Simulation summary

Task: estimate the HISS result for W at the Hf position (WHf) in monoclinic HfO₂ (net spin 1 μB at charge +1 and 2 μB at charge 0) (remark: such barriers missed their lab check, and real ones can be far lower).
Answer: Eb,n (classical, CC diagram, q = +1 before capture) 0.60 eV and Marcus-theory energy barrier to electron capture, initial charge +1 0.62 eV

Q: What does r2SCAN give for W at the In position (WIn) in ZnGaInO₄ (space group P2/m, no. 10) (with its cations ordered, on the In site with 6 O neighbours at a mean 2.19 Å, net spin 0 μB at charge +3 and 1 μB at charge +2) (remark: such barriers missed their lab check, and real ones can be far lower)?
A: The hole capture barrier Eb (classical, CCD, initial charge state q = +2) is 0.05 eV.

Task: estimate the r2SCAN result for Pb at the Si position (PbSi) in alpha-quartz SiO₂ (space group P3₂21, no. 154) (net spin 0 μB at charge 0 and 1 μB at charge -1) (remark: such barriers missed their lab check, and real ones can be far lower).
Answer: Eb,n (classical, CC diagram, q = 0 before capture) 1.23 eV, Marcus-theory energy barrier to electron capture, initial charge 0 0.46 eV, hole capture barrier Eb (classical, CCD, initial charge state q = -1) 1.47 eV and activation barrier for capture of a hole at charge -1, Marcus model 1.05 eV

Q: What does HSE06 give for Cr on Zr's site in monoclinic ZrO2 (space group P21/c) (net spin 1 μB at charge +1 and 2 μB at charge 0) (remark: from an extrapolated curve; such barriers missed their lab check, and real ones can be far lower)?
A: The Eb,n (classical, CC diagram, q = +1 before capture) is 2.34 eV.

Q: What does DD-r2SCAN give for Cd at the Ga position adjacent to a N vacancy (CdGa–VN) in wurtzite GaN (space group P6₃mc, no. 186) (net spin 1 μB at charge +1 and 0 μB at charge 0) (remark: one charge is never the lowest (negative U); from an extrapolated curve; such barriers missed their lab check, and real ones can be far lower)?
A: The hole capture barrier Eb (classical, CCD, initial charge state q = 0) is 0.01 eV.

Task: estimate the DD-r2SCAN result for F at the C position (FC) in 4H-SiC (on the quasi-cubic site of C, net spin 0 μB at charge +1 and 1 μB at charge 0) (remark: from an extrapolated curve; such barriers missed their lab check, and real ones can be far lower).
Answer: Eb,n (classical, CC diagram, q = +1 before capture) 0.00 eV, Marcus-theory energy barrier to electron capture, initial charge +1 0.01 eV and activation barrier for capture of a hole at charge 0, Marcus model 1.82 eV

Q: What does HISS give for an interstitial Zr atom (Zrᵢ) in diamond cubic Si (space group Fd-3m, no. 227) (net spin 2 μB at charge +2 and 3 μB at charge +1) (remark: the spin is unsure; from an extrapolated curve; such barriers missed their lab check, and real ones can be far lower)?
A: The hole capture barrier Eb (classical, CCD, initial charge state q = +1) is 0.47 eV.

Q: What does r2SCAN give for Hf at the Si position (HfSi) in beta-Si₃N₄ (net spin 1 μB at charge -1 and 0 μB at charge -2) (remark: from an extrapolated curve; such barriers missed their lab check, and real ones can be far lower)?
A: The hole capture barrier Eb (classical, CCD, initial charge state q = -2) is 1.69 eV.

Task: estimate the r2SCAN result for As at the O position (AsO) in monoclinic Ga₂O₃ (on the O site with 3 Ga neighbours at a mean 1.91 Å, net spin 0 μB at charge +3 and 1 μB at charge +2, in a metastable form at charge +3) (remark: it has rearranged away from the named sites; one charge is never the lowest (negative U); from an extrapolated curve; such barriers missed their lab check, and real ones can be far lower).
Answer: Eb,n (classical, CC diagram, q = +3 before capture) 0.02 eV and Marcus-theory energy barrier to electron capture, initial charge +3 0.01 eV

Q: What does HISS give for Rh at the Al position (RhAl) in alpha-Al₂O₃ (space group R-3c, no. 167) (net spin 1 μB at charge -1 and 2 μB at charge -2) (remark: the carrier changes its orbital on the way; such barriers missed their lab check, and real ones can be far lower)?
A: The Eb,n (classical, CC diagram, q = -1 before capture) is 0.12 eV and the Marcus-theory energy barrier to electron capture, initial charge -1 is 0.13 eV.